Calculated properties

## a-SiO2 surface with OH coverage of 4.1 nm⁻², etch step (*O)3Si(OH) + H2O(g) + NH3(g) → (*O)2Si(OH)2 + *OH + NH3(g) (H2O breaking the Si-O back bond, with NH3 as the proton's relay), Si center with Si-O distances of 1.59, 1.62, 1.64 and 1.65 Å before reaction, 1.62 Å bond cleaved, 1.45 nm² simulation cell
r2SCAN+rVV10 results
remark: one patch of a glass that a learned potential made; one site of one small amorphous model; the surface is metastable, as it has a lower form
length of the new Si-O bond in the product: 1.61 Å
length of the new O-H bond in the product: 0.97 Å